First-principles data

With DFT (PBEsol), we obtain for La2O5Si (C2/c, monoclinic) (+3% equibiaxial strain in (001), other strain components zero) a theoretical minimum vertical band gap of 3.991 eV.
With revTPSS, we obtain for GaLa2Ru2Si (P4mm, tetragonal) a density of states within about 0.2 eV of the Fermi energy of 0.825 states/eV per atom.
Calculations on GeIn2O6Pt (R3, rhombohedral) (+1.2% uniaxial strain parallel to [0001]) with HISS+SOC (remark: doubtful: the cell isn't fully relaxed) yield a volume per atom of 11.8 Å³/atom.
Calculations on O2PSc3 (C2/c, monoclinic) with DFT (r2SCAN) yield an average O-site bond length (6 nearest neighbors) of 2.350 Å.
Calculations on As3Be4K (P4/mmm, tetragonal) with optPBE-vdW yield a volume per atom of 17.8 Å³/atom.
Calculations on Ge2NbPd3 (P63/mmc, hexagonal) (cell parameters taken from NbNi3Ge2) with DFT (r2SCAN) yield a density of states within about 0.4 eV of the Fermi energy of 0.554 states/eV per atom.
Calculations on InGa6As7 (R3m) with MACE-MPA-0 (machine-learned potential) yield an arithmetic mean of the Voigt and Reuss shear moduli of 28.44 GPa, a Young's modulus (Voigt–Reuss–Hill average) of 73.57 GPa, an elastic stiffness c11 of 105.2 GPa, an elastic stiffness c12 of 39.25 GPa, an elastic stiffness c13 of 31.80 GPa and an elastic stiffness c33 of 117.9 GPa.
With DFT (r2SCAN), we obtain for CSScY (P63mc, hexagonal) an elastic stiffness c33 of 259.2 GPa, an elastic stiffness c44 of 81.47 GPa, a Poisson's ratio (Voigt–Reuss–Hill average) of 0.220, a longitudinal sound velocity vl (polycrystalline) of 7.352 km s⁻¹, a polycrystalline shear wave velocity of 4.406 km s⁻¹ and a θD from the mean sound velocity of 561.5 K.